DFT results

LiCdBO3 in P-6, ion: Li, by: vacancy, directions: 1 | r²SCAN (on a learned potential's structures, which DFT didn't relax again where its forces were small, with any size correction from that potential's own relaxations) | migration barrier for vacancy-mediated Li diffusion 0.59 eV
LiBO2 in I-42d, ion: Li, by: vacancy, directions: 1 | r²SCAN (on a learned potential's structures, which DFT didn't relax again where its forces were small, with any size correction from that potential's own relaxations) | migration barrier for vacancy-mediated Li diffusion 0.27 eV
Li$_{2}$BeSiS$_{4}$ in I$\bar{4}$, ion: Li, by: vacancy, directions: 1 | r²SCAN (on a learned potential's structures, which DFT didn't relax again where its forces were small, with any size correction from that potential's own relaxations) | migration barrier for vacancy-mediated Li diffusion 0.28 eV
Nowotny–Juza lithium zinc nitride, ion: Li, by: vacancy, directions: 1 | r²SCAN (on a learned potential's structures, which DFT didn't relax again where its forces were small, with any size correction from that potential's own relaxations) | migration barrier for vacancy-mediated Li diffusion 1.65 eV